First-principles data

the reaction AlH(CH3)2Cl* + NiCl* → AlH(CH3)Cl* + Ni(CH3)Cl* on Al-terminated Ni2Al3(10-11); harmonic transition-state theory on RPBE//rev-vdW-DF2; log10 of the forward rate constant in s⁻¹ at 200 °C, per site at unit coverages: 0.9; log10 of the forward rate constant in s⁻¹ at 300 °C, per site at unit coverages: 2.8; log10 of the forward rate constant in s⁻¹ at 400 °C, per site at unit coverages: 4.2; log10 of the reverse rate constant in s⁻¹ at 300 °C, per site at unit coverages: 2.2
Ru (space group P6₃/mmc), Cu_Ru-O_i pair, 96-site supercell, pair distance 1.86 Å, no shared host neighbors, O coordinated to 3 Ru; r²SCAN; change in relaxation volume upon pair formation: -0.9 Å³; max. displacement of a matrix atom: 0.30 Å; partial charge on copper from Bader analysis: 0.26 e; nearest Cu–Ru separation: 2.49 Å; distance of the copper atom from its nominal lattice position: 0.32 Å; partial charge on oxygen from Bader analysis: -0.97 e
reaction MoCp2Cl2* → MoCp2Cl* + Cl* on Mo(110); rev-vdW-DF2 (remark: it probably has a faster way to split; further bonds break past the saddle); r(Mo···Cl) of the scissile bond in the transition structure: 3.16 Å; rigid-slab imaginary frequency at the first-order saddle point, given as a positive number: 99 cm^-1; Q_ads^TS (Bader, net): -1.77 e; zero-point vibrational energy correction to the forward reaction barrier: -0.01 eV
monoclinic ZrO₂, Sc(Zr)-N(O) associate, charge-state-specific ground-state geometry; r²SCAN (remark: the pair may not be bound; not checked against measurements); trace of the relaxation volume tensor for q = -2, EF at the VBM: 5.0 Å³; relaxation volume ΔV_rel of the -2 charge state, Fermi energy at the conduction band edge: 4.7 Å³; slope of defect formation energy vs. (001) biaxial tensile strain, charge state -2, Fermi level at VBM: -91 meV/%; dE_f/dε (uniaxial stress ∥ [100], tensile ε > 0, q = -2, EF = E_VBM): -102 meV/%
boundary diffusion of the substitutional-P/Ru-site-vacancy pair along the Σ3 (111) symmetric tilt boundary with [11̄0] tilt axis in CsCl-type RuAl; r²SCAN (remark: not checked against measurements; the defect's lowest form includes an antisite, and might come apart; a path might leave an antisite behind); migration barrier along [11̄0]: 2.15 eV; migration barrier along [112̄]: 2.15 eV
4H-SiC (space group P63mc), As on Si's site next to Cl on C's site, 4H polytype, charge -1, spin 1/2, on the hexagonal site of C and the hexagonal site of Si, about C1 symmetry, nucleus: As with 3 C at 1.91 Å and 3 Si at 2.52 to 2.53 Å, part of the defect, 4.18 Å from the atom with the most spin; DD-PBE0 on HSE06 geometries; eQV_zz/h at the ⁷⁵As nucleus: -197 MHz; Voronoi spin population of the atom: 0.000 electrons
a-In–Ga–Zn–O with cation ratio In:Ga:Zn = 10:1:1, O atom (neighbours Ga at 2.06 Å (which has 4 O), In at 2.18 Å (5 O), In at 2.18 Å (6 O), In at 2.21 Å (6 O); 3.72 Å from the defect) at an O vacancy holding one H (charge -1; as H on metal; the missing O was bonded to 4 In; nearest metals In at 2.0 Å, In at 2.5 Å, In at 2.5 Å, Ga at 2.7 Å and In at 3.2 Å); LAK ΔSCF on r2SCAN geometries (remark: not checked against measurements; a learned potential made the glass; it may ionize in a larger cell; metals trap two of the electrons, and in HSE06 such forms are almost never as stable as charge +1; includes a lasting rearrangement of the glass; without the cell's charged background, about 0.2 eV higher per unit of positive charge); ΔEB(O 1s) with respect to the pristine-film O average: 0.23 eV
TiCl₄ on Ti-precovered (19.0 nm⁻²) Al-terminated γ-TiAl(110), in-plane cell area 1.37 nm²; rev-vdW-DF2 (remark: the surface itself rearranges; the layer rearranges into a lower form than its reference; an adsorbed state may be short-lived; it may split as it lands); shortest Ti(adsorbate)–Ti(surface) bond length: 2.67 Å; minimum bond length from adsorbed-species chlorine to surface titanium: 2.44 Å; length of the longest Ti-Cl bond within the adsorbed species: 2.66 Å
Ta2C (space group P-3m1), Nb migration by the vacancy mechanism, on Ta's site, paired with a vacancy of Ta; RPBE on r2SCAN geometries (remark: not checked against measurements; activation energies built on it missed their lab check); activation energy for migration within the (001) plane: 3.07 eV; upper bound on the 3D migration barrier: 5.69 eV; E_saddle,max (solute hops) − E_min (solute–vacancy pair): 2.61 eV
α-quartz SiO2(0001) with 9.7 F per nm², etch step (*O)SiF3 + CF4(g) → *OCF3 + SiF4(g) (CF4 breaking the last Si-O back bond; once the site has reacted with 1 HF), 1.44 nm² cell; r2SCAN+rVV10 (remark: charges from the smooth valence density); AIM atomic charge of the reacting O at the TS geometry: -1.54 e; AIM atomic charge of the reacting Si at the TS geometry: 3.31 e; AIM atomic charge of the reacting C at the TS geometry: 2.64 e; AIM atomic charge of the reacting F at the TS geometry: -0.83 e
rutile (TiO₂), Ir(Ti), net magnetization 2 μB (q = +3), 3 μB (q = +2); HISS (remark: the spin is unsure; depends on the cell's size; the host also self-traps holes; such values missed their lab check); vertical absorption energy for exciting a valence band electron to the defect at charge +3: 1.52 eV
a-In–Ga–Zn–O with cation ratio In:Ga:Zn = 2:1:2, O atom (bonded to 3 In and 1 Zn; 3.71 Å from the defect) at an O vacancy holding two H (charge 0; as two H on metals; the missing O was bonded to 3 In and 1 Zn; nearest metals In at 2.0 Å, Zn at 2.1 Å, In at 2.2 Å, In at 2.3 Å and Zn at 3.6 Å); r²SCAN (remark: such values missed their lab check; a learned potential made the glass); ¹⁷O quadrupolar coupling constant C_Q: 2.15 MHz; quadrupolar asymmetry parameter ηQ: 0.23